Computed values

compound	space group	method	result
Mg5Ru	C2/m	r²SCAN	electrons per atom (filled shells, Ru 4d) 8.2; band centre from the Fermi level (filled shells, Ru 4d) -1.43 eV
Ba3LaRu2O9	P63/mmc	r²SCAN	hole mass (in the ab plane) 7.8 m_e; hole mass (along c) 13 m_e
Fr2NaGdF6	Fm-3m	r²SCAN	volume 19.4 Å³ per atom
V13Ga3	Amm2, no. 38	r²SCAN	net moment 0.00 μB per atom
Ti2VAl	Fm-3m, no. 225	r²SCAN	magnetisation 0.32 T; spin polarisation at Fermi level -30 %
YPtCuGe2	I-4m2, no. 119	r²SCAN	mean Bader basin volume (Y) 15.7 Å³; mean Bader basin volume (Pt) 22.4 Å³; mean Bader basin volume (Cu) 13.5 Å³; mean Bader basin volume (Ge) 18.1 Å³
Cs2TeS3	P21/c	r2SCAN+rVV10	mean Bader basin volume (Cs) 38.2 Å³; mean Bader basin volume (Te) 30.1 Å³; mean Bader basin volume (S) 36.8 Å³
In6SnTe10	C2, no. 5	r2SCAN+rVV10	calculated least direct gap 1.20 eV; calculated band gap with spin-orbit coupling 1.00 eV
Tl2MnF5·H2O	Cmcm, no. 63	r2SCAN+U+rVV10	sizes of spin moments (with spin-orbit coupling, Mn) 3.28 μB
RbTl2In3Cl6	C2/m, no. 12	r2SCAN+rVV10	band centre from the valence band top (filled shells, In 5s) -2.28 eV; electrons per atom (filled shells, In 5p) 0.8; electrons per atom (filled shells, Cl 3p) 5.5; band centre from the valence band top (filled shells, Cl 3p) -2.76 eV
CeCr4S8	R-3m, no. 166	r²SCAN	mean Bader charge (Ce) 1.98 e; mean Bader charge (Cr) 1.41 e; mean Bader charge (S) -0.95 e
Ti4AuC2S	P-6m2, no. 187	r²SCAN	mean field temperature 16 K; Curie Weiss temperature 16 K